We ran G0W0@ωB97X-D3(BJ)//ωB97X-D3(BJ) on gaseous c-C3H6 (name: cyclopropane) (remark: not checked against measurements) and found that its electron binding energy of occupied level 5, numbered downward from the highest with degenerate levels taken together is 20.1 eV and its electron binding energy of occupied level 6, numbered downward from the highest with degenerate levels taken together is 26.9 eV.
When the gas-phase dissociation Mn(OH)(acac)⁻ → Mn(OH)⁻ + acac (acac: acetylacetonato) is calculated with ωB97M-V//ωB97X-D3(BJ) (remark: not checked against measurements; spin-contaminated), the E_diss at 0 K is 3.78 eV.
We ran r²SCAN on the Gaᵢ defect in tetragonal Ta₄N₃ in I4/mmm (defect rock salt, vacancies ordered) (remark: not checked against measurements; the ideal crystal is unstable in this method) and found that its dissolution energy of Ga, referenced to bulk Ga is 4.64 eV.
We ran optB88-vdW//rev-vdW-DF2 on cyclo[CH₂CH₂CH₂CHCH]* → cyclo[CH₂CH₂CHCHCH]* + H* on the Si/Ti-terminated C54-TiSi₂(131) surface (axes a < b < c) (remark: not checked against measurements) and found that its energy change of the surface reaction, each species adsorbed on its own is 0.28 eV.
When an O atom (bonded to 2 In and 1 Ga; 2.94 Å from the defect) at an O vacancy holding one H (charge +1; as H on metal; the missing O was bonded to 3 In and 1 Ga; nearest metals In at 2.1 Å, In at 2.1 Å, Ga at 2.4 Å, In at 2.6 Å and In at 3.6 Å) in a-InGaO (In:Ga = 3:1) is calculated with r²SCAN (remark: not checked against measurements; a learned potential made the glass; without the cell's charged background, about 0.2 eV higher per unit of positive charge; with the core hole its sign may differ), the O 1s BE shift (initial state only) vs. mean O BE of the defect-free film is -0.20 eV and the ΔEB(O 1s, initial state) with respect to the same site in the defect-free cell is 0.03 eV.
When La on the Si sublattice in amorphous HfO₂/amorphous SiO₂ between TiN(001) electrodes with 1.7 excess O per square nanometre (3.5 Å from the electrode's outer plane at interface 2 (with the amorphous SiO2), in the amorphous SiO2, at a site bonded to 4 O, 8.6×10¹³ per cm²) is calculated with r²SCAN (remark: one site in one model; the defect moves or rebonds away from this site; includes another atom's leaving its site), the number of electrons donated to the metal gate by the defect, Bader partitioning is -0.37, the La–O bond length, the shortest bond of the La atom is 2.160 angstrom and the Bader charge of the La atom is 2.22 e.
When an additional N atom in a-Ta₅₀C₂₅N₂₅ (single cell, highest saddle of the easiest percolating path, neighbours C 1.48, Ta 2.06, Ta 2.06, Ta 2.09 Å, no ZPE) is calculated with PBEsol on rescaled r²SCAN geometries (remark: not checked against measurements; a cell of the glass isn't fully settled; the settled glass's own saddles weren't calculated, which makes the barrier unsure; a most stable site has a host atom moved to another place, and a lower one may have been missed; exchange with the host's own atoms wasn't searched, and may be easier; for H in metallic glasses such barriers are mostly above the measured ones; a learned potential made the glass), the diffusivity activation energy (Ea) is 3.54 eV.
We ran rev-vdW-DF2//r²SCAN+rVV10 on the reaction OH(surface) + HBr(g) → Br(surface) + H2O(g) on hydroxylated rutile SnO2(110), with 4.7 terminal OH and 4.7 bridging OH per nm², after replacing 7.0 OH per nm² by Br (1.29 nm² cell) (remark: not checked against measurements; sensitive to the slab's thickness) and found that its integral reaction energy at this coverage, averaged from zero coverage is -0.14 eV and its ΔEr averaged over the coverage interval starting at 4.7 nm⁻² and ending at this coverage is 0.11 eV.